r2SCAN gives ordered Mg0.4Hg0.2Zn0.4Te [I-4m2, No. 119] (1.5 GPa) a theoretical VBM–CBM gap of 1.5 eV.
MACE-MPA-0 (machine-learned potential) predicts that FeAlSr6O2 [Fm-3m, No. 225] has a volume per atom of 28 Å^3/atom.